DFT results

## monoclinic Hf<sub>3</sub>PtS<sub>8</sub> in P2/m
r²SCAN results
mean electron mass: 0.71 electron masses

## monoclinic Al<sub>2</sub>GaIn<sub>3</sub>N<sub>6</sub> in C2
r²SCAN results
mean electron mass: 0.16 electron masses

## tetragonal AlCo<sub>2</sub>SbTa<sub>2</sub> in I-42d
LDA (VWN) results
remark: doubtful
mean electron mass: 1.18 electron masses

## orthorhombic ordered HfS<sub>0.5</sub>Se<sub>1.5</sub> in Pmn2<sub>1</sub>
DFT-LDA results
mean electron mass: 0.49 electron masses